Relaxed structures from a DFT study of the aqueous cleavage of the Si-Br bond of Si(SiH3)3-Br (a cluster model of silicon after a halogen's etch) by acid hydrolysis with H3O⁺; 3 further explicit waters

They can include metastable forms and fragments. Learned potentials proposed many of the starting structures.

The products' complex (1 Br, 18 H, 4 O and 4 Si atoms, charge +1, singlet), relaxed in B3LYP-D4 in a continuum of water:
27
pbc="F F F"
Si -0.362 -1.163 -3.156
Si -0.499 -1.162 -0.81
Si 1.606 -1.45 0.2
Si -2.142 -2.633 0.006
Br -2.513 0.67 2.223
O 1.861 2.353 1.381
O -1.06 0.466 -0.424
O 0.59 1.153 3.111
O 0.483 2.447 -0.866
H 0.528 -0.059 -3.6
H -1.711 -0.981 -3.749
H 0.206 -2.465 -3.587
H 2.529 -0.377 -0.25
H 1.484 -1.412 1.679
H 2.137 -2.772 -0.222
H -1.987 -2.872 1.459
H -1.938 -3.911 -0.726
H -3.493 -2.101 -0.295
H 2.037 3.256 1.701
H 1.275 1.819 2.131
H 1.343 2.427 0.52
H -0.468 1.286 -0.632
H -1.568 0.615 0.467
H -0.356 0.996 2.861
H 0.974 0.27 3.245
H 1.034 2.315 -1.658
H 0.008 3.285 -1.009
